DFT results

* Ti3InN2 (space group P63/mmc), neutral In-on-Ti antisite (6-fold site), 48-atom cell: r2SCAN near-Fermi-level density of states (DOS, window half-width ≈ 0.4 eV) 0.525 states/eV per atom
* Ag2Cr3S8Ta (space group R-3m): PBEsol near-Fermi-level density of states (DOS, window half-width ≈ 0.4 eV) 0.280 states/eV per atom, degree of spin polarisation around E_F 45.21 %, max. atomic spin moment m_s 2.726 Bohr magnetons